Computed values

- amorphous SiO2 with 4.1 OH/nm², dimethylbis(methylcyclopentadienyl)hafnium adsorbed on a full inhibitor layer of (dimethylamino)trimethylsilane (bound by SiMe3(NMe2) + H* → SiC3H9* + C2H7N; 2.8 per nm²), 1.45 nm² periodic slab model: optB88-vdW//r2SCAN+rVV10 (remark: not checked against measurements; one patch of a glass that a learned potential made; the slab has a lower form) molecular adsorption energy (negative if bound) -0.88 eV
- amorphous Al2O3 with 7.2 OH/nm², MoO2Cl2 adsorbed on a full inhibitor layer of trichloro(propyl)silane (bound by Si(nPr)Cl3 + H* → SiC3H7Cl2* + HCl; 2.7 per nm²), 1.11 nm² periodic slab model: r2SCAN+rVV10 (remark: not checked against measurements; one patch of a glass that a learned potential made; the slab has a lower form) molecular adsorption energy (negative if bound) -0.74 eV
- clean W(110), acetylacetone (enol) adsorbed, 1.13 nm² periodic slab model: optB88-vdW//r2SCAN+rVV10 (remark: not checked against measurements) molecular adsorption energy (negative if bound) -2.42 eV
- a-Si3N4 with 4.3 NH2/nm² and 4.3 NH/nm², RuO4 adsorbed on a full inhibitor layer of pivalic acid (bound by tBuCOOH + NH2* → C5H9O2* + NH3; 3.4 per nm²), 1.16 nm² periodic slab model: optB88-vdW//r2SCAN+rVV10 (remark: not checked against measurements; its electronic state is in doubt; one patch of a glass that a learned potential made; the slab has a lower form) molecular adsorption energy (negative if bound) -0.43 eV
- bare TiN(100) slab, Mo(C6H6)2 adsorbed on a full inhibitor layer of acetic acid (bound by AcOH → C2H3O2* + ½ H2; 5.6 per nm²), 1.78 nm² periodic slab model: optB88-vdW//r2SCAN+rVV10 (remark: not checked against measurements; a structure isn't fully relaxed) molecular adsorption energy (negative if bound) -0.68 eV
- clean Mo(110), MoCl5 adsorbed on a full inhibitor layer of benzotriazole (bound by benzotriazole → C6H5N3*; 2.0 per nm²), 1.54 nm² periodic slab model: optB88-vdW//r2SCAN+rVV10 (remark: not checked against measurements; the inhibitors move aside, over an unknown barrier) molecular adsorption energy (negative if bound) -3.28 eV
- clean Ru(0001), methoxo(methyl)bis(methylcyclopentadienyl)hafnium adsorbed on a full inhibitor layer of bis(dimethylamino)dimethylsilane (bound by SiMe2(NMe2)2 → SiC6H17N2* + ½ H2; 1.9 per nm²), 1.57 nm² periodic slab model: rev-vdW-DF2//r2SCAN+rVV10 (remark: not checked against measurements) molecular adsorption energy (negative if bound) -0.70 eV
- amorphous HfO2 with 6.7 OH per nm², HfCl4 adsorbed on a full inhibitor layer of ethanethiol (bound by EtSH + OH* → C2H5S* + H2O; 3.3 per nm²), less one molecule per cell,, 1.19 nm² cell: r2SCAN+rVV10 (remark: not checked against measurements; includes a rearrangement of the surface; one patch of a glass that a learned potential made) molecular adsorption energy (negative if bound) -2.08 eV